DFT results

Task: estimate the r²SCAN+rVV10 result for tetragonal (P42/nmc) Hf0.5Zr0.5O2 with Sr on 3.12% of the cation sites and compensating vacancies on 1.56% of the O sites (clamped to the polar phase's (111) plane at -1% biaxial strain, in its own lowest orientation, one quasi-random Zr16Hf15SrO63 cell) (remark: not checked against measurements; the tetragonal cell is distorted, and is tetragonal only on average).
Answer: minimum pseudocubic lattice parameter 5.098 Å, middle pseudocubic lattice parameter 5.104 Å and length of the longest pseudocubic cell edge 5.166 Å

Q: What does r²SCAN give for antipolar orthorhombic (Pbca) HfO2 with Ce on 12.5% of the cation sites, with the dopants filling adjacent cation planes in turn, normal to the polar phase's a axis (fully relaxed Hf28Ce4O64 supercell)?
A: The minimum pseudocubic lattice parameter is 5.063 Å, the middle pseudocubic lattice parameter is 5.110 Å and the length of the longest pseudocubic cell edge is 5.277 Å.